Within TM, cubic Ge1 Ir1 (space group #198) (remark: doubtful: the cell isn't fully relaxed) is found to have a density of states within about 0.2 eV of the Fermi level of 0.163 states/eV per atom.
tetragonal Cu1 Ni2 Ta1 (space group #139) (fixed HfNi2Cu cell) was studied in LAK, where its net moment equals 0.0 μB per atom.